Calculated properties

* short-circuited Fe/PbTiO3/Fe heterostructure (tetragonal P4mm film, all layers (001)-oriented), 17 cation planes thick, ending in PbO, bcc Fe strained to fit the film, abrupt single-domain model, at the interface that the polarization points away from: r²SCAN+rVV10 (remark: not checked against measurements) density of atomic contacts across the interface between film-side O and electrode-side Fe 6.6 per nm², closest O(film)···Fe(electrode) contact 1.83 angstrom, ⟨d⟩ of O(film)–Fe(electrode) contacts 1.83 angstrom, density of atomic contacts across the interface between film-side Pb and electrode-side Fe 6.6 per nm², closest Pb(film)···Fe(electrode) contact 2.70 angstrom, ⟨d⟩ of Pb(film)–Fe(electrode) contacts 2.70 angstrom